Computed values

We ran r2SCAN+rVV10 on C6H16Ag2Br4N2 (P21/c) and found that its electrons per atom (filled shells, H 1s) is 0.6, its band centre from the valence band top (filled shells, H 1s) is -5.97 eV, its electrons per atom (filled shells, Br 4p) is 5.6 and its band centre from the valence band top (filled shells, Br 4p) is -1.80 eV.
We ran HSE06 on Rb4Ge(P2S6)2 (C2/c) and found that its calculated band gap is 3.2 eV. In the lab, Rb4Ge(P2S6)2 (monoclinic) shows a band gap of 3.0 eV.
We ran r²SCAN on orthorhombic Ba₂Ca₃Zn₂ intermetallic (Cmmm, no. 65) and found that its mean Bader charge (Ba) is 0.69 e, its mean Bader charge (Ca) is 0.77 e and its mean Bader charge (Zn) is -1.85 e.
We ran r²SCAN on orthorhombic Zr₂CoB₆ (zirconium cobalt boride) (Pbam, no. 55) and found that its volume is 9 Å³/atom.